{"compound": "CsPO2H2", "space_group": "Pnma", "system": "(100) surface, 12.7 Å film", "method": "sX-LDA", "electron affinity [eV]": 0.83}
{"compound": "InGeS3", "system": "Te substituting for S in a sheet, 16.7% Te", "method": "HISS", "calculated widest gap near the Fermi level [eV]": 2.715, "calculated gap between filled and empty levels [eV]": 2.715}
{"compound": "orthorhombic PdPtRhSn", "space_group": "Pmmm, #47", "system": "neutral vacant tin site (Va(Sn)), relative to the pure elements, supercell of 32 atoms", "method": "r2SCAN+SOC", "defect formation energy [eV]": 3.51}
{"compound": "monoclinic Bi6STe7", "space_group": "Cm, #8", "method": "r2SCAN+D3(BJ)", "energy of formation [eV per atom]": -0.20}
{"compound": "monoclinic In2Te5", "space_group": "C2/m, #12", "system": "sheet, 3-layer", "method": "r2SCAN+D3(BJ)-ATM", "cleavage energy [J/m²]": 0.28}
{"compound": "Hf3Zr3TiN8", "space_group": "R-3m", "system": "neutral C interstitial, 60-atom cell, from the pure elements", "method": "HSE06", "remark": "doubtful: it includes the strain energy of another functional's geometry", "defect formation energy [eV]": 3.75}
{"compound": "rhombohedral CaCrLa2O6", "space_group": "R-3, #148", "system": "aluminum dopant on a chromium site (Al(Cr)), site fraction 1/4", "method": "HSE06", "net spin moment of the cell [μB]": 5, "largest spin moment on one atom [μB]": 1.760}
{"compound": "monoclinic As3Ga7NP3", "space_group": "Cm, #8", "system": "antimony dopant on a phosphorus site (Sb(P)) (site 2 of 3), site fraction 1/9", "method": "r2SCAN", "lattice constant a [Å]": 6.693, "lattice constant b [Å]": 3.865, "lattice constant c [Å]": 22.16, "mean distance from the doped site to its 4 nearest neighbours [Å]": 2.561, "change in volume per atom [%]": 1.847}
{"compound": "Bi2GeO5", "space_group": "Cm", "system": "Cl substituting for O (site 3 of 4), 1 in 20", "method": "LDA", "remark": "doubtful: it includes the strain energy of another functional's geometry", "substitution energy [eV]": 1.83}
{"compound": "monoclinic AuCsSeTe2", "space_group": "C2/c, #15", "system": "neutral vacant cesium site (Va(Cs)), 40-atom supercell", "method": "r2SCAN", "mean outward shift of the defect site's first shell of neighbours [Å]": -0.087, "largest shift of a host atom [Å]": 0.904}
{"compound": "rhombohedral Mg2O6ScTa", "space_group": "R3, #146", "method": "HISS", "calculated widest gap near the Fermi level [eV]": 7.089, "calculated gap between filled and empty levels [eV]": 7.089}
{"compound": "Ruddlesden-Popper Ba2ZrO4", "space_group": "I4/mmm", "system": "As substituting for O (next to 2 Zr), 1 in 20", "method": "HSEsol", "net spin moment of the cell [μB]": 1, "largest spin moment on one atom [μB]": 0.467}
{"compound": "monoclinic Ca2CuGe2", "space_group": "C2/m, #12", "system": "(010) slab, 4.3 Å thick film", "method": "LDA", "work function [eV]": 2.95}
{"compound": "Hf4MoC5", "space_group": "R-3m", "system": "neutral C interstitial, 30-atom cell", "method": "vdW-DF", "density of states within about 0.4 eV of the Fermi level [states/eV per atom]": 0.225}
{"compound": "trigonal GeTaW", "space_group": "P31m, #157", "system": "niobium dopant on a tantalum site (Nb(Ta)), site fraction 1/9", "method": "optPBE-vdW", "remark": "doubtful: it includes the strain energy of another functional's geometry", "substitution energy [eV]": -0.20}
{"compound": "tetragonal Pt2ScSi2", "space_group": "P4/nmm, #129", "system": "(100) slab, 7.7 Å thick film", "method": "r2SCAN+SOC", "remark": "doubtful: it includes the strain energy of another functional's geometry", "surface energy [J/m²]": 1.64}
{"compound": "orthorhombic C16Ca7Mg", "space_group": "Fmmm, #69", "method": "r2SCAN0", "calculated band gap [eV]": 4.17}
{"compound": "Ba2Si", "space_group": "Pnma", "system": "(010) surface, 5.3 Å film", "method": "HSE06", "work function [eV]": 1.95}
{"compound": "trigonal Cs2H6Si", "space_group": "P-3m1, #164", "system": "(11-20) slab, 5.7 Å thick film", "method": "PBEsol", "surface energy [J/m²]": 0.32}
{"compound": "A15 Mo3Ge", "space_group": "Pm-3n", "system": "Re substituting for Ge, 1 in 8", "method": "r2SCAN", "density of states within about 0.4 eV of the Fermi level [states/eV per atom]": 0.586}
{"compound": "monoclinic In8S3Se3Te2", "space_group": "Cm, #8", "method": "SevenNet-l3i5+D3(BJ) (machine-learned potential)", "energy of formation [eV per atom]": -0.47}
{"compound": "tetragonal Li2S4SiZn", "space_group": "I-4, #82", "system": "(100) slab, 8.3 Å thick film", "method": "HISS", "calculated band gap [eV]": 4.54, "measured": "bulk Li2S4SiZn (orthorhombic): band gap 3.9 eV"}
{"compound": "Sc3Co2In4", "space_group": "P-6", "system": "neutral Co vacancy (9-fold site), 27-atom cell", "method": "LDA", "density of states within about 0.4 eV of the Fermi level [states/eV per atom]": 0.733, "spin polarisation near the Fermi level [%]": -10.75, "net spin moment of the cell [μB]": 1.266, "largest spin moment on one atom [μB]": 0.546}
{"compound": "Cd4Hg2Se3Te3", "space_group": "P3m1", "system": "Ag substituting for Hg (next to 1 Se and 3 Te), 1 in 6", "method": "PBEsol", "remark": "doubtful: the moment doesn't fit the electron count, so bands are partly filled on this k-mesh", "net spin moment of the cell [μB]": 0.550, "largest spin moment on one atom [μB]": 0.058}